Simulation summary

We ran r2SCAN ΔSCF on r2SCAN+rVV10 geometries on an O atom (bonded to Ti of the surface; one of 3 alike) of reacted O3 (split into 3 × O (on Ti)) on pristine TiN(100) (coverage 0.86 × 10¹⁴ cm⁻²) (remark: its lab check passed, but had no case like this; other products may be lower) and found that its binding energy Eb of the oxygen 1s level with respect to the Fermi energy after calibration to one experimental line is 528.68 eV.
We ran HSE06 on r2SCAN geometries on an O atom (of a hydroxyl; neighbours Zn at 1.89 Å (which has 4 O), Zn at 1.93 Å (4 O); H at 0.977 Å; 0.98 Å from the defect) at interstitial H (charge +1; as a hydroxyl; nearest metals Zn at 2.4 Å, Zn at 2.5 Å, Zn at 2.6 Å, In at 2.8 Å and In at 3.6 Å) in amorphous In-Ga-Zn-O (In:Ga:Zn = 4:2:3) (remark: such values missed their lab check; a learned potential made the glass; includes a lasting rearrangement of the glass; the sign means little, as η is near 1) and found that its NQCC C_Q for ¹⁷O is 5.84 MHz and its EFG asymmetry parameter η is 0.99.
When the (V_O–C_O) defect complex in α-aluminum oxide [R3̄c, #167] (charge state -1, total spin 1/2, approximate point group C1) is calculated with HSE06, the total spin population on the Al atoms is 0.58 electrons, the total spin population on the C atoms is 0.19 electrons and the total spin population on the O atoms is 0.23 electrons.
When the reaction aniline → NHPh* + H* (by N-H scission, opening one of the surface's Si-O bonds) on α-cristobalite SiO2(101) with 4.9 Cl per nm² (1.63 nm² cell) is calculated with HSE06-D3(BJ)//r2SCAN+rVV10 (remark: r2SCAN+rVV10 missed its lab check on barriers), the surface reaction barrier starting from the adsorbed state is 1.77 eV and the transition-state energy relative to the separated reactants is 1.30 eV.
When Ag interstitial in a-TaN (initially placed in the largest voids and relaxed, averaged over sites) is calculated with r2SCAN (remark: not checked against measurements; a learned potential made the glass; the glass settled further at some sites), the solution energy relative to bulk Ag is 1.65 eV.
When polar orthorhombic (Pca21) HfO2 with La on 6.25% of the cation sites, Gd on 6.25% of the cation sites and compensating vacancies on 3.12% of the O sites (stress-free, one quasi-random Hf28La2Gd2O62 cell, uniform polarization reversal with the polar and spacer layers swapping roles) is calculated with PBEsol (remark: the same calculation in r2SCAN+rVV10 missed its lab check; includes an atom's hop to another site; real films switch at far lower fields), the intrinsic coercive field from the maximum slope of the switching path, forward is 12.9 MV/cm and the intrinsic Ec from the steepest slope of the path (backward) is 7.1 MV/cm.
When the aqueous equilibrium [FeCl4]⁻ + Cl⁻ + H2O ⇌ [FeCl5(H2O)]²⁻ is calculated with r2SCAN-D4/SMD//B3LYP-D4 with 12 explicit outer waters (remark: the same calculation in ωB97M-V/SMD missed its lab check; the method's mean absolute error on like measurements is 1.9 log units), the log10 of the complex formation constant at 25 °C is -6.1.
When the reaction N-H* + MoO2Br2 → N-MoO2Br* + HBr on AlN(0001) with 75% of the surface Al atoms bearing NH₂ and 25% bearing NH₃ (surface cell area 1.00 nm², p = 10 Pa) is calculated with transition-state theory on rev-vdW-DF2//r2SCAN+rVV10 (remark: this method missed its lab check on sticking probabilities; the polar slab has an unscreened field), the log10 of the reactive sticking probability at 250 °C is -4.9.
We ran r2SCAN+rVV10 on the reaction Si3H8(g) → SiH(SiH3)2* + H* (dissociative adsorption) at the two atoms of one dimer (bare Si and bare Si) on clean Si(001)-2×1 (2.36 nm² cell) and found that its transition-state interatomic distance of the Si–Si bond made in the reaction is 2.87 Å, its R(H-Si) in the transition-state geometry, new bond is 1.60 Å, its TS bond length of the Si–H bond that is cleaved is 1.74 Å and its lower bound on the TS imaginary frequency is 105 cm⁻¹.
When a shorted SrRuO₃(001)/PbTiO₃(001)/SrRuO₃(001) MFM stack (tetragonal P4mm ferroelectric, SrO electrode termination) (17 cation planes thick, ending in TiO2, cubic perovskite SrRuO3 strained to fit the film, abrupt single-domain model, with Hf in place of all the outermost cations at its top interface, at the bottom electrode) is calculated with RPBE on r2SCAN+rVV10 geometries (remark: the same calculation in r2SCAN+rVV10 missed its lab check; sensitive to spin; a band edge is near the Fermi level in r2SCAN+rVV10, so carriers may spill into the film; carriers spilled into the film in r2SCAN+rVV10, so barriers and fields reflect a pinned band edge, not the interface; includes any change in the interface's bonding), the electron barrier with polarization pointing away from the electrode minus that with it pointing toward the electrode is 1.72 eV.
When gaseous MnBr3 (name: manganese tribromide) is calculated with ωB97M-V//ωB97X-D3(BJ) (remark: spin-contaminated), the energy change of the cation on relaxation from the neutral geometry (with rearrangement) is -0.98 eV.
We ran LAK on r2SCAN geometries on a Ga atom (bonded to 4 O; 3.50 Å from the defect) at an O vacancy (charge +2; the missing O was bonded to 1 In and 2 Ga; nearest metals Ga at 1.9 Å, In at 2.5 Å, Ga at 2.7 Å, In at 3.4 Å and Ga at 3.5 Å) in amorphous In-Ga mixed oxide with a molar In-to-Ga ratio of 1:1 (remark: such values missed their lab check; a learned potential made the glass; includes a lasting rearrangement of the glass; the sign means little, as η is near 1) and found that its C_Q(⁷¹Ga) is 12.1 MHz.
We ran rev-vdW-DF2 on one Cu atom on a free-standing trigonal-prismatic (1H) TaS₂ monolayer missing one S atom from its upper face (landing site for approach from below) (remark: the same calculation in r2SCAN+rVV10 missed its lab check) and found that its height above the mid-plane of the sheet is -2.01 Å.
We ran r2SCAN on an isolated [110] nanowire with a diameter of 1.2 nm, made of RuAl (ruthenium aluminide) [Pm3̄m, #221] (36-atom Al₁₈Ru₁₈ repeat unit, axial transport at 300 K) (remark: not checked against measurements; magnetic here, unlike the bulk, perhaps spuriously; functionals differ widely on its moments) and found that its ballistic conductance G with a rigid -0.2 eV shift of the Fermi level is 7.93 G₀, its ballistic conductance G with a rigid -0.1 eV shift of the Fermi level is 6.74 G₀, its ballistic conductance G with a rigid +0.1 eV shift of the Fermi level is 4.93 G₀ and its ballistic conductance G with a rigid +0.2 eV shift of the Fermi level is 6.08 G₀.
We ran harmonic transition-state theory on rev-vdW-DF2 on H atom transfer from adsorbed TiH(CH₃)Cl₂ to the Al-terminated Al₃Ti(110) surface, leaving Ti(CH₃)Cl₂* (remark: this method missed its lab check on barriers) and found that its log10 of the rate constant of the forward reaction in s⁻¹ at 200 °C is 5.7, its log10 of the rate constant of the forward reaction in s⁻¹ at 300 °C is 7.1, its log10 of the rate constant of the forward reaction in s⁻¹ at 400 °C is 8.2 and its base-10 logarithm of the per-site reverse rate constant in s⁻¹ at 300 °C and unit coverages is 10.2.
When the reaction Sc(acac)3(g) + 6 Al(CH3)3(g) → Al3Sc(s) + 3 Al(acac)(CH3)2(g) + 4 CH3CCH(g) + 10 H2(g) (acac: acetylacetonate) is calculated with RPBE//rev-vdW-DF2 (remark: this method missed its lab check, putting depositions too far uphill), the electronic energy of reaction is 9.81 eV, the reaction free energy at 200 °C with each gas at 1 bar is 3.42 eV, the reaction free energy at 300 °C with each gas at 1 bar is 2.42 eV and the reaction free energy at 400 °C with each gas at 1 bar is 1.40 eV.